1. InGaO₃ II, neutral vacancy on the O sublattice, O-rich regime: r2SCAN formation energy 4.66 eV
2. VV⁰ defect in cubic SiC with one Sn atom in a back position and isotopic abundances of 3.25% for ¹³C and 0.5% for ²⁹Si: PBE (216 sites) and PyCCE contact coupling a of ¹³C at C1 78.3 MHz, nuclear memories per centre 0.473, Ramsey time T2* 1.28 µs